Simulation summary

1. PdPtH6 (palladium platinum hydride) in R-3, No. 148: SevenNet-l3i5 (machine-learned potential) (remark: without LO-TO splitting) highest phonon wavenumber at q = 0 (without LO–TO splitting) 1523 cm-1